Computed values

| crystal | symmetry | case | functional | remark | result |
|---|---|---|---|---|---|
| Mn2NiPt9 | P-3m1 | - | PBEsol+DMFT | - | calculated bandgap energy 0.00 eV |
| SrMgS2O8 | P-3m1 | - | r2SCAN+rVV10 | - | conduction-band effective mass 0.53 m_e |
| K2MgH3F | Immm | at p = 1.5 GPa | DFT (PBEsol) | without LO-TO splitting | highest Γ-point phonon frequency 1316 cm^-1 |
| CdZn2In2O6 | R3m | at p = 5 GPa | HSE06 hybrid DFT | - | lattice parameter a 3.414 Å; cell length c 42.61 Å; density ρ 6.589 g/cc; average distance from each atom to its closest neighbor 2.022 Å; d_min(O–first shell) 1.921 Å; longest center-to-vertex distance in the O coordination polyhedron 2.163 Å |